First-principles data

Formula; Space group; System; Theory; Remark; ω_max(Γ) [1/cm]
marcasite-type FeP2; Pnnm; +3% biaxial strain in the (001) plane; PBEsol; without LO-TO splitting; 451
NaAgSe; P4/nmm; -0.75% biaxial strain in the (001) plane; LDA; without LO-TO splitting; 179
ZnMgO2; P3m1, no. 156; (0001) biaxial strain, ε = +0.8%; PBE; without LO-TO splitting; 510
osmium monosilicide; Pm-3m, no. 221; sheared by +3% between the [110] and [001] axes; MACE-MPA-0 (machine-learned potential); without LO-TO splitting; 235
In2CS; P3m1, no. 156; +2% biaxial strain parallel to (0001), zero out-of-plane strain; PBEsol; without LO-TO splitting; 518
palladium diarsenide; C2/c, no. 15; -; PET-OMat-S (machine-learned potential); without LO-TO splitting; 249
HfTi2CN2; P3m1, no. 156; -; PET-OMAD-S (machine-learned potential); without LO-TO splitting; 676
NbBiLi2O6; R-3, no. 148; -; MACE-MPA-0+D3(BJ) (machine-learned potential); without LO-TO splitting; 730
tungstic oxide; P-42_1m, no. 113; -; PET-MAD-S 1.6 (machine-learned potential); without LO-TO splitting; 1031
C15 Co2Sc; -; -; PBEsol; without LO-TO splitting; 332
Ge5Si3; P3m1, no. 156; -1.2% [0001] uniaxial strain; PBEsol; without LO-TO splitting; 475
CuSe; -; sheet; PBE; without LO-TO splitting; 225